DFT results

compound & space group & system & method & remark & result \\
\hline
silicon-doped tetragonal HfO$_{2}$ (P42/nmc) at 6.25% cation substitution, dopants stacked in consecutive adjacent cation planes normal to the polar structure's b axis & - & stress-free, Hf30Si2O64 cell & r2SCAN+rVV10 & not checked against measurements & shortest edge of the pseudocubic cell 5.029 Å; middle edge of the pseudocubic cell 5.034 Å; longest edge of the pseudocubic cell 5.145 Å \\
gaseous Si(NMe2)2(OiPr) & - & name: bis(dimethylamido)(isopropoxo)silicon & ωB97X-D3(BJ) & - & highest Hirshfeld spin population on one dimethylamido ligand 0.13; Hirshfeld spin population on the isopropoxo ligand 0.10 \\
InGaZnO$_{4}$ (amorphous, quench rate = 3 K/ps) & - & O atom (bonded to 1 In, 1 Ga and 1 Zn; 3.11 Å from the defect) at interstitial H (charge -1; as H on metal; nearest metals Zn at 1.6 Å, Zn at 1.7 Å, Ga at 2.7 Å, In at 2.9 Å and In at 3.3 Å) & r2SCAN & such values missed their lab check; a learned potential made the glass; usually not the lowest form at this charge & quadrupole coupling C_Q of ¹⁷O 4.51 MHz; field-gradient asymmetry η 0.39 \\
2-atom Rh nucleus on an Al(111) substrate & - & lowest form found, including any reaction with the surface & RPBE & the same calculation in r2SCAN+rVV10 missed its lab check; it reacts with the surface, and a lower structure may well be missing & binding energy per atom against isolated adatoms (positive if bound) 0.05 eV; energy per atom relative to the bulk metal -0.26 eV; binding energy per atom against free atoms (positive if bound) 5.25 eV \\
β-Si3N4(0001) with 6.0 OH and 6.0 NH per nm² & - & reaction O-H* + RuCpEt(CO)2 → O-Ru(C5H5)(CO)2* + C2H6 (RuCpEt(CO)2 = dicarbonyl(cyclopentadienyl)(ethyl)ruthenium), 1.50 nm² cell, gas at 10 Pa & transition-state theory on r2SCAN+rVV10 & this method missed its lab check on sticking probabilities; the slab has a lower form & log10 of the net rate per site in s⁻¹, ignoring competing reactions (150 °C) -8.7; log10 of the net rate per site in s⁻¹, ignoring competing reactions (250 °C) -7.2; log10 of the net rate per site in s⁻¹, ignoring competing reactions (350 °C) -6.3; log10 of the net rate per site in s⁻¹, ignoring competing reactions (450 °C) -5.5 \\
alpha-quartz silicon(IV) oxide & #154 & defect pair of boron on the silicon site and germanium on the silicon site, charge 0, spin 1/2, about C1 symmetry, nucleus: O with 1 Ge at 1.77 Å, with the most spin & r2SCAN on HSE06 geometries & in a test radical the isotropic part was over 25% off the all-electron value & isotropic ¹⁷O hyperfine coupling a -93.1 MHz; axial ¹⁷O hyperfine coupling b (A∥ = a + 2b) -135 MHz \\
electron-impact cracking of SiFBrI gas to SiFI⁺ + Br + 2e⁻ & - & - & r2SCAN-D4//ωB97X-D3(BJ) & not checked against measurements & thermochemical threshold energy at 0 K 11.69 eV \\
copper & #225 & substitutional Al-Si pair (both on Cu sites), 108-site supercell, 4.40 Å apart, on lattice sites 4.37 Å apart, sharing 2 host neighbours & r2SCAN & this method missed its lab check on indium's pairs in Cu and Ag; may not be converged with the k-mesh & binding energy (positive if they attract) -0.002 eV \\
amorphous mixed oxide of indium, gallium and zinc in the atomic proportions 1:2:1 & - & In atom (neighbours O at 2.15, 2.15, 2.17, 2.18 and 2.18 Å; nearest metal Zn at 2.90 Å), defect-free, quenched sample 4 & LAK ΔSCF on r2SCAN geometries & not checked against measurements; a learned potential made the glass & core-level In 3d binding-energy shift (relative to its element's mean in the defect-free film) 0.62 eV \\
elemental ruthenium & #194 & γ-line for a rigid shift of 1/3[-12-10] on the (10-10) plane & RPBE on r2SCAN geometries & not checked against measurements & unstable stacking fault energy (also relaxed sideways) 1068 mJ/m² \\
tetragonal (P42/nmc) phase of HfO$_{2}$ doped with Al on 6.25% of cation sites, with 1.56% of the O sites vacant for charge compensation & - & clamped to the polar phase's (001) plane at 0% biaxial strain, in its own lowest orientation, one quasi-random Hf30Al2O63 cell & HSE06 on r2SCAN+rVV10 geometries & not checked against measurements; the tetragonal cell is distorted, and is tetragonal only on average & calculated band gap (counting any defect levels) 5.89 eV \\
elemental silicon-I & - & defect pair of arsenic at a substitutional site and a chlorine interstitial, charge 0, Cs symmetry & RPBE at r2SCAN's lattice & - & bond length Cl-Si (at the defect, 64-site cell, one k-point) 2.089 Å \\
hydroxylated monoclinic ZrO2(-111), with 4.5 bridging OH per nm² & - & bis(ethylcyclopentadienyl)ruthenium adsorbed on a full inhibitor layer of trimethoxy(propyl)silane (bound by Si(nPr)(OMe)3 + H* → SiC5H13O2* + CH4O; 2.3 per nm²), less one molecule per cell,, 1.33 nm² cell, gas at 10 Pa & transition-state theory on HSE06-D3(BJ)//r2SCAN+rVV10 & not checked against measurements; with estimated vibrations & log10 of the equilibrium fractional coverage by the intact molecule, ignoring reactions (250 °C) -2.0 \\
aqueous reaction in which HCl breaks the Ge-Ge bond of the Ge model cluster GeH$_{2}$(GeH$_{3}$)-GeH$_{3}$ & - & 3 further explicit waters, etchant at 1 mol/L, its parts already together, direct path with no adduct & ωB97M-V/C-PCM//B3LYP-D4 & this method missed its lab check; the change with temperature is unreliable; ωB97M-V's barriers for Ge and SiGe are far above those from measured etch rates & log10 of the Eyring rate per bond in s⁻¹ (80 °C, 1 mol/L of preassociated etchant) -10.9 \\
tetragonal germanium(IV) oxide & - & hafnium on the germanium site, neutral, 1e20 defects/cm³, averaged over directions & PBEsol (partly with r2SCAN force constants) + T-matrix and Boltzmann transport & the same calculation in r2SCAN missed its lab check & lattice thermal conductivity at 300 K (with only the defect's mass change) 35.4 W/(m K); lattice thermal conductivity at 300 K (with only the defect's force-constant change) 39.0 W/(m K) \\
substitutional fluorine impurity (F_O) in amorphous In-Ga-Zn-O of composition In:Ga:Zn = 5:1:6 & - & charge -1, as a fluoride ion, with two electrons trapped near it, with F bonded to Ga at 1.99 Å, Zn at 2.10 Å & r2SCAN & a learned potential made the glass; in a larger cell the conduction band may take its electrons & highest harmonic wavenumber of the defect's atoms, with the host held 372 cm-1; Bader charge of that F -0.81 e \\
Si dangling bond backed by two C and one N near the nitrided SiO$_{2}$/4H-SiC(11-20) interface & - & 0.7 Å into the 4H-SiC from interface 1 & HSE06 & one site in one model; shallow levels aren't counted & stable charge with the Fermi level at the VBM of 4H-SiC 1 e; stable charge with the Fermi level at the CBM of 4H-SiC -1 e \\
CCH$_{2}$CHC on Ir(211) with 3.7 preadsorbed O atoms per nm² & - & 1.09 nm² cell & rev-vdW-DF2 & this method missed its lab check on clean surfaces & formation energy (against CH4(g) and H2(g)) 3.89 eV; change in adsorption energy from the clean surface (positive if weaker) 0.66 eV \\
elementary step CH$_{3}$CH(CH$_{2}$)NCHCNC(CH$_{2}$)CH$_{2}$* → CH$_{3}$CH(CH$_{2}$)NCHCNCCH$_{2}$* + CH$_{2}$* on Ni-terminated δ-phase Ni$_{2}$Si(100) (b < a < c setting) & - & - & optB88-vdW//rev-vdW-DF2 & not checked against measurements & reaction energy (each species adsorbed separately) 0.92 eV \\
wurtzite-type CoO(0001) surface with a bridging OH coverage of 5.7 nm⁻² (model of the native oxide of Co) & - & reaction Mo(CO)6 → Mo(CO)5* + CO, 1.40 nm² cell & r2SCAN+rVV10 & this method missed its lab check on barriers & activation barrier (from the adsorbed state) 0.86 eV; transition-state energy (relative to the separated reactants) 0.22 eV \\
InP & F-43m & Y on In's site at the coherent twin boundary on (111), a rotation twin, charge 0 & r2SCAN (VASP) & - & Bader charge of Y (on the site nearest the fault plane) 1.8 e; shortest Y-P distance (on the site nearest the fault plane) 2.686 Å; displacement of Y off its site (on the site nearest the fault plane) 0.01 Å; Bader charge of Y (far from the fault) 1.8 e; shortest Y-P distance (far from the fault) 2.688 Å; displacement of Y off its site (far from the fault) 0.00 Å \\
C4* (star) → CCC* + C* on NiSi$_{2}$(111) (Si-terminated) & - & star-C4: three bare carbon atoms around a fourth & RPBE//rev-vdW-DF2 & the surface itself rearranges; the barrier may be far too high, as the path may not begin at the reactant's lowest pose & activation barrier from the adsorbed reactant 0.63 eV \\
LaPd2Al2 & P4/nmm & r2SCAN structure & PBEsol & - & mean Fermi velocity 4.49 ×10⁵ m/s \\
GeAsSe & #52 & sulfur on the selenium site, with the pure elements as reservoirs & rev-vdW-DF2 with HSE06 band edges & not checked against measurements & formation energy with Fermi level in mid gap -0.16 eV; most stable charge with Fermi level in mid gap 0.00 e \\
substitutional Mg at the Ni site 0.3 Å below the Ni/Si-terminated NiSi(111) surface & - & axes b < a < c, Mg relaxes off the site & RPBE on rescaled rev-vdW-DF2 geometries & the same calculation in rev-vdW-DF2 missed its lab check on pure metals & substitution energy (Mg taken from solid Mg, Ni returned to ferromagnetic solid Ni) 0.73 eV; segregation energy (from the like site 4.0 Å deep, negative if this site is favored) -1.69 eV \\
breakdown of CCHNC already adsorbed on nickel (111) into CHC* and CN* & - & - & RPBE//rev-vdW-DF2 & not checked against measurements & reaction energy (each species adsorbed separately) 0.20 eV \\
gaseous Ga3(CH4N)3H6 (CH4N has SMILES C[NH-]) & - & from the crystal with space group Pna21, 4 formula units per primitive cell & rev-vdW-DF2 & - & dipole moment 1.68 D; mean Ga-N bond length 2.016 Å \\
gas-phase dissociative ionization e⁻ + Ta(NtBu)(OH)2 → Ta(NtBu)(OH)⁺ + OH + 2 e⁻ & - & - & r2SCAN-D4//ωB97X-D3(BJ) & not checked against measurements & thermochemical threshold energy at 0 K 12.00 eV \\
substrate-free 1L 2H-WSe$_{2}$ with one Pd adatom & - & - & r2SCAN+rVV10 & - & most stable charge with Fermi level in mid gap 0.00 e \\
wurtzite zinc monoxide & - & scandium on the zinc site, in the growth that favours it most, with chemical potentials relative to the elements of -4.73 eV for Sc and 0 eV for Zn & r2SCAN with HSE06 band edges + a hydrogenic model with r2SCAN's band mass & not checked against measurements & formation energy with Fermi level at valence band top (charge 0) 0.62 eV \\
fluorite calcium difluoride & - & boron on the calcium site & r2SCAN with HSE06 band edges & this method missed its lab check on levels & zero phonon line (hole capture at charge -2) 8.31 eV; relaxation energy (hole capture at charge -2) 1.73 eV; mean phonon energy (hole capture at charge -2) 80 meV; lower bound on the Huang Rhys factor (hole capture at charge -2) 21.6; classical barrier to nonradiative capture (hole capture at charge -2) 6.24 eV; emission width at 300 K (hole capture at charge -2) 0.92 eV \\
monoclinic hafnium(IV) oxide & #14 & defect pair of indium on the hafnium site and an oxygen monovacancy, charge -1, on the O site with 3 Hf at 2.04 to 2.14 Å & r2SCAN & - & Bader charge of O (one atom 2.4 Å from the defect's centre) -1.27 e; Bader charge of O (one atom 2.5 Å from the defect's centre) -1.28 e; Bader charge of Hf (one atom 2.5 Å from the defect's centre) 2.53 e; Bader charge of O (one atom 2.6 Å from the defect's centre) -1.33 e; Bader charge of Hf (one atom 2.6 Å from the defect's centre) 2.52 e; Bader charge of O (one atom 2.7 Å from the defect's centre) -1.33 e \\